First-principles data

Compound	Space group	System	Method	Result
ScSi2TaO8	I-4m2, No. 119	-2% uniaxial strain parallel to [001]	PBE	calculated band gap 3.6 eV
Ge5S4Se	Immm	-	LDA	E_form -0.3 eV/atom
gallium orthophosphate (GaPO4)	C2221, No. 20	-	PET-OMAD-S+D3(BJ) (machine-learned potential)	ΔE (vs. P3121 phase) 10.18 meV per atom
Al2GaInSb4	Cm, No. 8	-	PBE	polycrystalline shear modulus in the Voigt-Reuss-Hill approximation 26.06 GPa; Young's modulus (Voigt–Reuss–Hill average) 65.45 GPa; ν (Hill average) 0.256; Vickers hardness HV from an empirical formula 3.935 GPa; isotropic aggregate VP 4.085 km/s